DFT results

| compound | symmetry | system | theory | result |
|---|---|---|---|---|
| Hf4S5Te3 | Pm | +1.6% uniaxial strain along [100] | DFT-LDA | density of states within about 0.4 eV of the Fermi energy 0.169 states/eV per atom |
| Gd₃GaO | P4̄m2 | in the Gd₃AlO lattice | HSE06 hybrid DFT | density of states within about 0.4 eV of the Fermi energy 0.444 states/eV per atom; largest single-site spin moment (m_max) 7.117 Bohr magnetons |
| Hf₄Al₂SiGe₃ | Cm | - | r2SCAN meta-GGA | density of states within about 0.4 eV of the Fermi energy 0.371 states/eV per atom; maximum zone-centre phonon frequency ω_max of the modelled cell 407.1 cm⁻¹; energy of mixing ΔE_mix (reference states: Hf₂AlSi₂ and Hf₂AlGe₂, both in space group Immm) 4.024 meV atom⁻¹ |
| TiMoCN | P31m | - | AM05 | density of states within about 0.4 eV of the Fermi energy 0.459 states/eV per atom |
| SnGeSi₄ | P3m1 | -0.8% [0001] uniaxial strain | SCAN+rVV10 | density of states within about 0.4 eV of the Fermi energy 0.066 states/eV per atom |
| ScRh₂PtB | P4/mmm | - | DFT (PBEsol) | density of states within about 0.4 eV of the Fermi energy 0.160 states/eV per atom |
| MgInZr8Ag2 | I4/mmm | on the lattice of MgInZr8Cu2 | r2SCAN meta-GGA | density of states within about 0.4 eV of the Fermi energy 0.774 states/eV per atom |
| Ti₃MoN₂ | Imma | in the HfTi₃N₂ lattice | r2SCAN meta-GGA | density of states within about 0.4 eV of the Fermi energy 0.669 states/eV per atom |
| Hf4Ta4Se3S | I4mm | - | optB88-vdW | density of states within about 0.4 eV of the Fermi energy 0.538 states/eV per atom |
| Sc3Te2S2 | C2/m | - | DFT-LDA | density of states within about 0.4 eV of the Fermi energy 0.329 states/eV per atom |
| Y3ZnIn2 | P4/mmm | - | DFT-LDA | density of states within about 0.4 eV of the Fermi energy 0.653 states/eV per atom |
| TiMo₃Se₂Te₆ | P3m1 | under uniaxial strain of +2% in the [11̄00] direction, other dimensions fixed | HSE06 hybrid DFT | density of states within about 0.4 eV of the Fermi energy 0.123 states/eV per atom |
| Li₂CuNi₅ | I4/mmm | - | PBEsol+SOC | density of states within about 0.4 eV of the Fermi energy 1.278 states/eV per atom; largest single-site spin moment (m_max) 0.344 Bohr magnetons; maximum magnitude of the site-projected orbital moment 0.031 Bohr magnetons |
| HfZr₂Ru₃ | P4/mmm | - | r2SCAN meta-GGA | density of states within about 0.4 eV of the Fermi energy 0.297 states/eV per atom |
| Ta₃P₅ | Cmcm | +1.5% (010) biaxial strain | r²SCAN+SOC | density of states within about 0.4 eV of the Fermi energy 0.483 states/eV per atom |
| Nb₆PdRh | Pm3̄ | - | LDA (VWN) | density of states within about 0.4 eV of the Fermi energy 1.016 states/eV per atom |